{"compound": "cubic Rb3SbS3", "space_group": "P213", "method": "r2SCAN+rVV10 and r2SCAN", "maximum longitudinal piezoelectric modulus e [C m⁻²]": 0.04, "piezoelectric coefficient d33 maximized over crystal orientation [pC/N]": 2.6, "largest shear piezoelectric modulus d [pC/N]": 4.6, "magnitude of the hydrostatic piezoelectric coefficient dh [pC/N]": 0.0, "max. longitudinal piezo voltage constant g [mV m/N]": 39.5, "largest electromechanical coupling k_t² [%]": 0.1}
{"compound": "orthorhombic SnB4S7", "space_group": "Pmn21", "method": "DFT-r2SCAN", "maximum longitudinal piezoelectric modulus e [C m⁻²]": 0.48, "piezoelectric coefficient d33 maximized over crystal orientation [pC/N]": 3.7, "largest shear piezoelectric modulus d [pC/N]": 6.3, "magnitude of the hydrostatic piezoelectric coefficient dh [pC/N]": 5.6, "max. longitudinal piezo voltage constant g [mV m/N]": 33.7, "largest electromechanical coupling k_t² [%]": 1.7}
{"compound": "NaInBr4", "space_group": "P212121", "method": "r2SCAN+rVV10 and r2SCAN", "maximum longitudinal piezoelectric modulus e [C m⁻²]": 0.09, "magnitude of the hydrostatic piezoelectric coefficient dh [pC/N]": 0.0, "max. longitudinal piezo voltage constant g [mV m/N]": 115, "largest electromechanical coupling k_t² [%]": 0.6, "largest thin-film piezoelectric coefficient e31,f [C m⁻²]": 0.17, "maximum energy harvesting figure of merit [GPa]": 0.45}
{"compound": "hexagonal Tl3PO4", "space_group": "P63", "method": "DFT-r2SCAN", "maximum longitudinal piezoelectric modulus e [C m⁻²]": 0.38, "piezoelectric coefficient d33 maximized over crystal orientation [pC/N]": 8.3, "largest shear piezoelectric modulus d [pC/N]": 5.1, "magnitude of the hydrostatic piezoelectric coefficient dh [pC/N]": 12.5, "max. longitudinal piezo voltage constant g [mV m/N]": 51.3, "largest electromechanical coupling k_t² [%]": 2.2}
{"compound": "hexagonal MnScO3", "space_group": "P63cm", "method": "r2SCAN+U and HSE06", "maximum longitudinal piezoelectric modulus e [C m⁻²]": 0.30, "piezoelectric coefficient d33 maximized over crystal orientation [pC/N]": 1.3, "largest shear piezoelectric modulus d [pC/N]": 3.1, "magnitude of the hydrostatic piezoelectric coefficient dh [pC/N]": 0.5, "max. longitudinal piezo voltage constant g [mV m/N]": 9.2, "largest electromechanical coupling k_t² [%]": 0.2}
{"compound": "monoclinic Cu2MgSiSeS3", "space_group": "Cm", "method": "DFT-r2SCAN", "maximum longitudinal piezoelectric modulus e [C m⁻²]": 0.31, "piezoelectric coefficient d33 maximized over crystal orientation [pC/N]": 3.7, "largest shear piezoelectric modulus d [pC/N]": 6.8, "magnitude of the hydrostatic piezoelectric coefficient dh [pC/N]": 0.8, "max. longitudinal piezo voltage constant g [mV m/N]": 48.0, "largest electromechanical coupling k_t² [%]": 0.9}
{"compound": "cubic TiMnRhSi", "space_group": "F-43m", "method": "DFT-r2SCAN", "maximum longitudinal piezoelectric modulus e [C m⁻²]": 0.70, "piezoelectric coefficient d33 maximized over crystal orientation [pC/N]": 2.8, "largest shear piezoelectric modulus d [pC/N]": 4.8, "magnitude of the hydrostatic piezoelectric coefficient dh [pC/N]": 0.0, "max. longitudinal piezo voltage constant g [mV m/N]": 5.9, "largest electromechanical coupling k_t² [%]": 0.3}
{"compound": "monoclinic Li(H2SeO3)(HSeO3)", "space_group": "Pc", "method": "DFT-r2SCAN", "maximum longitudinal piezoelectric modulus e [C m⁻²]": 0.39, "piezoelectric coefficient d33 maximized over crystal orientation [pC/N]": 8.2, "largest shear piezoelectric modulus d [pC/N]": 8.7, "magnitude of the hydrostatic piezoelectric coefficient dh [pC/N]": 6.6, "max. longitudinal piezo voltage constant g [mV m/N]": 134, "largest electromechanical coupling k_t² [%]": 4.8}
{"compound": "tetragonal Hf2FePdSb2", "space_group": "I-42d", "method": "DFT-r2SCAN", "maximum longitudinal piezoelectric modulus e [C m⁻²]": 0.48, "piezoelectric coefficient d33 maximized over crystal orientation [pC/N]": 3.3, "largest shear piezoelectric modulus d [pC/N]": 8.3, "magnitude of the hydrostatic piezoelectric coefficient dh [pC/N]": 0.0, "max. longitudinal piezo voltage constant g [mV m/N]": 14.1, "largest electromechanical coupling k_t² [%]": 0.4}
{"compound": "orthorhombic Zn2TaN3", "space_group": "Cmc21", "method": "DFT-r2SCAN", "maximum longitudinal piezoelectric modulus e [C m⁻²]": 0.75, "piezoelectric coefficient d33 maximized over crystal orientation [pC/N]": 5.2, "largest shear piezoelectric modulus d [pC/N]": 8.0, "magnitude of the hydrostatic piezoelectric coefficient dh [pC/N]": 0.6, "max. longitudinal piezo voltage constant g [mV m/N]": 44.7, "largest electromechanical coupling k_t² [%]": 2.0}
{"compound": "α-BiB3O6", "space_group": "C2", "method": "DFT-r2SCAN", "maximum longitudinal piezoelectric modulus e [C m⁻²]": 1.12, "piezoelectric coefficient d33 maximized over crystal orientation [pC/N]": 39.3, "largest shear piezoelectric modulus d [pC/N]": 48.2, "magnitude of the hydrostatic piezoelectric coefficient dh [pC/N]": 25.8, "max. longitudinal piezo voltage constant g [mV m/N]": 560, "largest electromechanical coupling k_t² [%]": 21.6}
{"compound": "rhombohedral MnGe(SO4)3", "space_group": "R3c", "method": "r2SCAN+U and HSE06", "maximum longitudinal piezoelectric modulus e [C m⁻²]": 0.16, "piezoelectric coefficient d33 maximized over crystal orientation [pC/N]": 3.9, "largest shear piezoelectric modulus d [pC/N]": 6.6, "max. longitudinal piezo voltage constant g [mV m/N]": 67.9, "largest electromechanical coupling k_t² [%]": 0.5, "highest electromechanical coupling k² in the thickness-shear mode [%]": 1.6}
{"compound": "tetragonal Ti3Pt4Bi2Sb2", "space_group": "I-42m", "method": "DFT-r2SCAN", "maximum longitudinal piezoelectric modulus e [C m⁻²]": 0.42, "piezoelectric coefficient d33 maximized over crystal orientation [pC/N]": 3.9, "largest shear piezoelectric modulus d [pC/N]": 7.2, "magnitude of the hydrostatic piezoelectric coefficient dh [pC/N]": 0.0, "max. longitudinal piezo voltage constant g [mV m/N]": 18.3, "largest electromechanical coupling k_t² [%]": 0.4}
{"compound": "rhombohedral TlClO3", "space_group": "R3m", "method": "DFT-r2SCAN", "maximum longitudinal piezoelectric modulus e [C m⁻²]": 0.57, "piezoelectric coefficient d33 maximized over crystal orientation [pC/N]": 38.5, "largest shear piezoelectric modulus d [pC/N]": 34.1, "magnitude of the hydrostatic piezoelectric coefficient dh [pC/N]": 20.2, "max. longitudinal piezo voltage constant g [mV m/N]": 330, "largest electromechanical coupling k_t² [%]": 12.6}
{"compound": "Ba4BiAsO", "space_group": "I4mm", "method": "r2SCAN+rVV10 and r2SCAN", "maximum longitudinal piezoelectric modulus e [C m⁻²]": 0.31, "piezoelectric coefficient d33 maximized over crystal orientation [pC/N]": 6.1, "largest shear piezoelectric modulus d [pC/N]": 5.7, "magnitude of the hydrostatic piezoelectric coefficient dh [pC/N]": 2.4, "max. longitudinal piezo voltage constant g [mV m/N]": 42.0, "largest electromechanical coupling k_t² [%]": 1.0}
{"compound": "melilite-type Er2Be2GeO7", "method": "DFT-r2SCAN", "maximum longitudinal piezoelectric modulus e [C m⁻²]": 0.30, "piezoelectric coefficient d33 maximized over crystal orientation [pC/N]": 1.8, "largest shear piezoelectric modulus d [pC/N]": 3.7, "magnitude of the hydrostatic piezoelectric coefficient dh [pC/N]": 0.0, "max. longitudinal piezo voltage constant g [mV m/N]": 16.2, "largest electromechanical coupling k_t² [%]": 0.3}
{"compound": "bulk Janus 3R-MoSeS", "method": "r2SCAN+rVV10 and r2SCAN", "maximum longitudinal piezoelectric modulus e [C m⁻²]": 0.54, "piezoelectric coefficient d33 maximized over crystal orientation [pC/N]": 4.2, "largest shear piezoelectric modulus d [pC/N]": 7.9, "magnitude of the hydrostatic piezoelectric coefficient dh [pC/N]": 3.9, "max. longitudinal piezo voltage constant g [mV m/N]": 70.7, "largest electromechanical coupling k_t² [%]": 1.3}
{"compound": "monoclinic KTbP4O12", "space_group": "P21", "method": "DFT-r2SCAN", "maximum longitudinal piezoelectric modulus e [C m⁻²]": 0.34, "piezoelectric coefficient d33 maximized over crystal orientation [pC/N]": 4.7, "largest shear piezoelectric modulus d [pC/N]": 6.9, "magnitude of the hydrostatic piezoelectric coefficient dh [pC/N]": 3.4, "max. longitudinal piezo voltage constant g [mV m/N]": 69.0, "largest electromechanical coupling k_t² [%]": 1.7}
{"compound": "Sr-hardystonite (Sr2ZnSi2O7)", "method": "DFT-r2SCAN", "maximum longitudinal piezoelectric modulus e [C m⁻²]": 0.01, "piezoelectric coefficient d33 maximized over crystal orientation [pC/N]": 0.2, "largest shear piezoelectric modulus d [pC/N]": 1.7, "magnitude of the hydrostatic piezoelectric coefficient dh [pC/N]": 0.0, "max. longitudinal piezo voltage constant g [mV m/N]": 3.0, "largest electromechanical coupling k_t² [%]": 0.0}
{"compound": "tetragonal ErAgTe2", "space_group": "P-421m", "method": "r2SCAN+rVV10 and r2SCAN", "maximum longitudinal piezoelectric modulus e [C m⁻²]": 0.30, "piezoelectric coefficient d33 maximized over crystal orientation [pC/N]": 4.0, "largest shear piezoelectric modulus d [pC/N]": 13.8, "magnitude of the hydrostatic piezoelectric coefficient dh [pC/N]": 0.0, "max. longitudinal piezo voltage constant g [mV m/N]": 25.4, "largest electromechanical coupling k_t² [%]": 0.6}
{"compound": "orthorhombic BaSrMgBi2", "space_group": "Cmc21", "method": "r2SCAN+rVV10 and r2SCAN", "maximum longitudinal piezoelectric modulus e [C m⁻²]": 0.71, "piezoelectric coefficient d33 maximized over crystal orientation [pC/N]": 33.9, "largest shear piezoelectric modulus d [pC/N]": 43.8, "magnitude of the hydrostatic piezoelectric coefficient dh [pC/N]": 11.6, "max. longitudinal piezo voltage constant g [mV m/N]": 178, "largest electromechanical coupling k_t² [%]": 8.8}
{"compound": "monoclinic Ga3AsTeSe2", "space_group": "Cm", "method": "r2SCAN+rVV10 and r2SCAN", "maximum longitudinal piezoelectric modulus e [C m⁻²]": 0.27, "piezoelectric coefficient d33 maximized over crystal orientation [pC/N]": 3.8, "largest shear piezoelectric modulus d [pC/N]": 6.7, "magnitude of the hydrostatic piezoelectric coefficient dh [pC/N]": 3.2, "max. longitudinal piezo voltage constant g [mV m/N]": 34.8, "largest electromechanical coupling k_t² [%]": 0.8}
{"compound": "Cu2ZnSiS4", "space_group": "Pc", "method": "DFT-r2SCAN", "maximum longitudinal piezoelectric modulus e [C m⁻²]": 0.19, "piezoelectric coefficient d33 maximized over crystal orientation [pC/N]": 1.7, "largest shear piezoelectric modulus d [pC/N]": 2.7, "magnitude of the hydrostatic piezoelectric coefficient dh [pC/N]": 0.5, "max. longitudinal piezo voltage constant g [mV m/N]": 21.4, "largest electromechanical coupling k_t² [%]": 0.3}
{"compound": "Mg5Te4S", "space_group": "I-4m2", "method": "r2SCAN+rVV10 and r2SCAN", "maximum longitudinal piezoelectric modulus e [C m⁻²]": 0.22, "piezoelectric coefficient d33 maximized over crystal orientation [pC/N]": 5.6, "largest shear piezoelectric modulus d [pC/N]": 10.7, "magnitude of the hydrostatic piezoelectric coefficient dh [pC/N]": 0.0, "max. longitudinal piezo voltage constant g [mV m/N]": 85.3, "largest electromechanical coupling k_t² [%]": 1.1}
{"compound": "cubic Zr3SnO8", "space_group": "P-43m", "method": "DFT-r2SCAN", "maximum longitudinal piezoelectric modulus e [C m⁻²]": 2.26, "piezoelectric coefficient d33 maximized over crystal orientation [pC/N]": 38.9, "largest shear piezoelectric modulus d [pC/N]": 67.3, "magnitude of the hydrostatic piezoelectric coefficient dh [pC/N]": 0.0, "max. longitudinal piezo voltage constant g [mV m/N]": 87.5, "largest electromechanical coupling k_t² [%]": 5.8}
{"compound": "tetragonal AgCd2AlTe4", "space_group": "I-42m", "method": "r2SCAN+rVV10 and r2SCAN", "maximum longitudinal piezoelectric modulus e [C m⁻²]": 0.14, "piezoelectric coefficient d33 maximized over crystal orientation [pC/N]": 3.3, "largest shear piezoelectric modulus d [pC/N]": 7.0, "magnitude of the hydrostatic piezoelectric coefficient dh [pC/N]": 0.0, "max. longitudinal piezo voltage constant g [mV m/N]": 36.1, "largest electromechanical coupling k_t² [%]": 0.3}
{"compound": "orthorhombic GeO", "space_group": "Pmn21", "method": "r2SCAN+rVV10 and r2SCAN", "maximum longitudinal piezoelectric modulus e [C m⁻²]": 0.82, "piezoelectric coefficient d33 maximized over crystal orientation [pC/N]": 6.2, "largest shear piezoelectric modulus d [pC/N]": 10.9, "magnitude of the hydrostatic piezoelectric coefficient dh [pC/N]": 3.1, "max. longitudinal piezo voltage constant g [mV m/N]": 50.4, "largest electromechanical coupling k_t² [%]": 3.7}
{"compound": "hexagonal Tb3WO6(BO3)", "space_group": "P63", "method": "DFT-r2SCAN", "maximum longitudinal piezoelectric modulus e [C m⁻²]": 0.71, "piezoelectric coefficient d33 maximized over crystal orientation [pC/N]": 4.5, "largest shear piezoelectric modulus d [pC/N]": 10.3, "magnitude of the hydrostatic piezoelectric coefficient dh [pC/N]": 2.5, "max. longitudinal piezo voltage constant g [mV m/N]": 32.8, "largest electromechanical coupling k_t² [%]": 1.7}
{"compound": "tetragonal ZnMnSnO4", "space_group": "P4122", "method": "r2SCAN+U and HSE06", "maximum longitudinal piezoelectric modulus e [C m⁻²]": 0.00, "piezoelectric coefficient d33 maximized over crystal orientation [pC/N]": 0.0, "largest shear piezoelectric modulus d [pC/N]": 1.4, "magnitude of the hydrostatic piezoelectric coefficient dh [pC/N]": 0.0, "max. longitudinal piezo voltage constant g [mV m/N]": 0.0, "largest electromechanical coupling k_t² [%]": 0.0}
{"compound": "C6H15BrN3NaO3", "space_group": "P31c", "method": "r2SCAN+rVV10 and r2SCAN", "maximum longitudinal piezoelectric modulus e [C m⁻²]": 0.02, "piezoelectric coefficient d33 maximized over crystal orientation [pC/N]": 1.3, "largest shear piezoelectric modulus d [pC/N]": 3.3, "magnitude of the hydrostatic piezoelectric coefficient dh [pC/N]": 0.2, "max. longitudinal piezo voltage constant g [mV m/N]": 36.0, "largest electromechanical coupling k_t² [%]": 0.0}
{"compound": "orthorhombic RbCu2TaSe4", "space_group": "Ama2", "method": "r2SCAN+rVV10 and r2SCAN", "maximum longitudinal piezoelectric modulus e [C m⁻²]": 0.17, "piezoelectric coefficient d33 maximized over crystal orientation [pC/N]": 6.2, "largest shear piezoelectric modulus d [pC/N]": 14.8, "magnitude of the hydrostatic piezoelectric coefficient dh [pC/N]": 1.0, "max. longitudinal piezo voltage constant g [mV m/N]": 82.7, "largest electromechanical coupling k_t² [%]": 0.9}
{"compound": "orthorhombic InAlS3", "space_group": "Cmc21", "method": "r2SCAN+rVV10 and r2SCAN", "maximum longitudinal piezoelectric modulus e [C m⁻²]": 0.34, "magnitude of the hydrostatic piezoelectric coefficient dh [pC/N]": 0.9, "largest electromechanical coupling k_t² [%]": 0.9, "largest thin-film piezoelectric coefficient e31,f [C m⁻²]": 0.21, "maximum energy harvesting figure of merit [GPa]": 0.47}